DFT results

compound & symmetry & method & remark & heat of formation [eV atom⁻¹] \\
\hline
La$_3$FeRu$_2$Co$_6$ & C2/m & AM05 & doubtful: it includes the strain energy of another functional's geometry & 0.1 \\
SnWMoTe6 & Cm & rVV10 & - & 0.0 \\